{"formula": "reaction Ru(dmpd)2* → Ru(CH3C(CH)CHC(CH2)CH3)(dmpd)* + H* on Ru(0001) precovered with 5.0 O per nm²", "case": "1.59 nm² cell, dmpd: 2,4-dimethylpentadienyl", "xc": "rev-vdW-DF2", "C-H distance in the transition state (breaking bond) [Å]": 1.59, "magnitude of the transition state's imaginary frequency (rigid slab) [cm-1]": 641, "net Bader charge on the adsorbate in the transition state [e]": 0.03, "zero-point correction to the forward barrier [eV]": -0.17}